Calculated properties

Formula, Space group, Case, Theory, Volume [Å³/atom]
Ga3Al3As5Sb, Cm, +1% biaxial strain in the (001) plane, DFT (PBE), 25.2